DFT results

Mo(CO)₆ on Mo(110) precovered with 0.5 ML O in threefold hollow sites, (2×1) cell, coverage 0.89 per nm², intact by r2SCAN+rVV10 (remark: at best metastable, as a reacted form is lower in r2SCAN+rVV10) -> surface preparation energy (distortion to the adsorption geometry) 0.53 eV, adsorbate deformation energy 2.24 eV, interaction energy of the deformed adsorbate and surface -3.70 eV, ΔE_c,nl on adsorption (nonlocal dispersion term) -0.89 eV